Simulation summary

We ran a mean-field microkinetic model on RPBE//rev-vdW-DF2 (worse than guessing on published processes) on thermal ALD of Mo on Mo(321) from MoCp(CO)2(NO), then O3, then H2 (doses: 10 Pa for 2 s then 100 Pa for 10 s then 100 Pa for 10 s, with 5 s purges) (remark: this model missed its lab check; every site acts as a step edge in the model; the model has no sink for the precursor's carbon, so any that stays limits growth; saturation is unsure, as dense layers rebuild the surface; no growth of Mo, with solid Mo4O11 favoured; that may be false, as this functional puts deposition too far uphill; not yet steady) and found that its net Mo loading per cycle at T = 100 °C is 0.00 atoms/nm² and its net Mo loading per cycle at T = 200 °C is 0.015 atoms/nm².